Calculated properties

AlGa2Mn3 (Cmmm) was studied in PBE, where its crystallographic density D_x equals 6.87 g/cm³, its decomposition energy ΔE_d (compound minus competing phases) equals 31 meV atom⁻¹, its atomization energy per atom equals 3.56 eV atom⁻¹ and its electronic DOS g(E_F) equals 0.48 per eV per atom. In2Mg2BaN4 (P-3m1) was studied in r²SCAN, where its crystallographic density D_x equals 5.65 g/cm³ and its atomization energy per atom equals 3.79 eV atom⁻¹. BiNiTa (Pmma) was studied in r²SCAN, where its crystallographic density D_x equals 11.81 g/cm³, its atomization energy per atom equals 4.98 eV atom⁻¹ and its electronic DOS g(E_F) equals 0.931 per eV per atom. Within PBE, Li5OI3 (P4/m) is found to have a crystallographic density D_x of 3.81 g/cm³, a decomposition energy ΔE_d (compound minus competing phases) of 113 meV atom⁻¹ and an atomization energy per atom of 3.01 eV atom⁻¹.